DFT results

Task: estimate the r2SCAN+rVV10 result for the Fd-3m La2Zr2O7(110)/P2/c InNbO4(110) interface.
Answer: interfacial work of separation 1.58 J/m2, closest atomic contact across the interface 2.09 Å and interface dipole barrier -1.14 eV

Task: estimate the r2SCAN+rVV10 result for the Pm-3m KHgF3(100)/Fd-3m Si(111) interface, fit 4.
Answer: interfacial work of separation 3.24 J/m2, closest atomic contact across the interface 1.63 Å and interface dipole barrier -0.366 eV

Task: estimate the r2SCAN+rVV10 result for the Fm-3m Al(110)/Fd-3m ZnAl2O4(110) interface (remark: this method failed a lab check: work of separation).
Answer: interfacial work of separation 1.68 J/m2

Task: estimate the r2SCAN+rVV10 result for the Pm-3m TlCl(110)/P6_3/mmc MoTe2(0001) interface, fit 2.
Answer: interfacial work of separation 0.355 J/m2, closest atomic contact across the interface 3.69 Å and interface dipole barrier 0.166 eV

Task: estimate the r2SCAN+rVV10 result for the P6_3/mmc WS2(0001)/R-3m GaGeTe(0001) interface.
Answer: interfacial work of separation 0.263 J/m2, closest atomic contact across the interface 3.59 Å and interface dipole barrier 0.0577 eV

Q: What does r2SCAN+rVV10 give for Fm-3m Ag(111) on P42/mnm TiO2(100) (remark: this method failed a lab check: work of separation)?
A: The interfacial work of separation is 0.582 J/m2.

Q: What does r2SCAN+rVV10 give for the P6_3/mmc Ti3Al(0001)/P-3m1 Ho2O2Se(0001) interface (remark: this method failed a lab check: work of separation)?
A: The interfacial work of separation is 1.93 J/m2.

Task: estimate the r2SCAN+rVV10 result for the Pm-3n Nb3Ge(100)/Pca2_1 ZrO2(100) interface (remark: this method failed a lab check: work of separation).
Answer: interfacial work of separation 2.59 J/m2

Task: estimate the r2SCAN+rVV10 result for the F-43m BAs(110)/R-3c Ga2O3(01-12) interface.
Answer: interfacial work of separation 1.77 J/m2, closest atomic contact across the interface 1.40 Å and interface dipole barrier 2.03 eV

Task: estimate the r2SCAN+rVV10 result for Fm-3m Al(111) on F-43m TiPtGe(110), fit 2 (remark: this method failed a lab check: work of separation).
Answer: interfacial work of separation 2.74 J/m2

Task: estimate the r2SCAN+rVV10 result for the P6_3/m Si3N4(10-10)/P2_1/c Ba2TiO4(001) interface.
Answer: interfacial work of separation 2.40 J/m2, closest atomic contact across the interface 1.68 Å and interface dipole barrier 4.00 eV

Task: estimate the r2SCAN+rVV10 result for the P6_3/mcm Nb5N6(0001)/Fm-3m Cu(111) interface.
Answer: interfacial work of separation 2.47 J/m2, closest atomic contact across the interface 2.71 Å and Φ(Nb5N6) − Φ(Cu) -1.36 eV

Task: estimate the r2SCAN+rVV10 result for I-4 BAsO4(100) on F-43m GaAs(110).
Answer: interfacial work of separation 0.416 J/m2, closest atomic contact across the interface 1.80 Å and interface dipole barrier 1.94 eV

Q: What does r2SCAN+rVV10 give for the Pm-3m SrMg(100)/I4_1/amd Mo2N(001) interface, fit 2?
A: The interfacial work of separation is 2.24 J/m2, the closest atomic contact across the interface is 2.13 Å and the Φ(SrMg) − Φ(Mo2N) is -0.292 eV.

Q: What does r2SCAN+rVV10 give for R-3m Sr3V2O8(01-12) on P-4m2 CdZnTe2(100) [zincblende (110)]?
A: The interfacial work of separation is 0.496 J/m2, the closest atomic contact across the interface is 1.94 Å and the interface dipole barrier is -0.988 eV.

Task: estimate the r2SCAN+rVV10 result for the Fm-3m ErSb(100)/I4/mcm V5Si3(110) interface.
Answer: interfacial work of separation 2.28 J/m2, closest atomic contact across the interface 2.65 Å and Φ(ErSb) − Φ(V5Si3) 0.0138 eV

Q: What does r2SCAN+rVV10 give for the I4_1md NbP(103)/Fm-3m Cu(100) interface, fit 3?
A: The interfacial work of separation is 2.81 J/m2, the closest atomic contact across the interface is 2.21 Å and the Φ(NbP) − Φ(Cu) is 0.426 eV.

Task: estimate the r2SCAN+rVV10 result for I41/amd Sn(110) on Fm-3m CoSi2(110), fit 4.
Answer: interfacial work of separation 1.91 J/m2, closest atomic contact across the interface 2.51 Å and Φ(Sn) − Φ(CoSi2) -0.468 eV

Task: estimate the r2SCAN+rVV10 result for the P-3m1 TiSe2(0001)/C2/c Nb2O5(001) interface (remark: this method failed a lab check: work of separation).
Answer: interfacial work of separation 0.224 J/m2

Q: What does r2SCAN+rVV10 give for the Pm-3n Nb3Au(111)/P-3m1 Ge2Sb2Te5(0001) interface (remark: this method failed a lab check: work of separation)?
A: The interfacial work of separation is 2.72 J/m2.

Task: estimate the r2SCAN+rVV10 result for the Pm-3m RbMnF3(100)/C2/m Ga2O3(100) interface.
Answer: interfacial work of separation 1.24 J/m2, closest atomic contact across the interface 2.05 Å and interface dipole barrier -0.745 eV

Q: What does r2SCAN+rVV10 give for the Pnma Sr2Ge(001)/Pnma CaTiO3(010) interface?
A: The interfacial work of separation is 1.44 J/m2, the closest atomic contact across the interface is 2.41 Å and the interface dipole barrier is -1.31 eV.

Task: estimate the r2SCAN+rVV10 result for the P6_3/mmc PdTe(10-10)/P6_3/mmc RhTe(10-10) interface.
Answer: interfacial work of separation 1.40 J/m2, closest atomic contact across the interface 2.73 Å and Φ(PdTe) − Φ(RhTe) 0.164 eV

Task: estimate the r2SCAN+rVV10 result for the Fm-3m Al(110)/P6/mmm YbSi2(10-11) interface.
Answer: interfacial work of separation 1.49 J/m2 and closest atomic contact across the interface 2.47 Å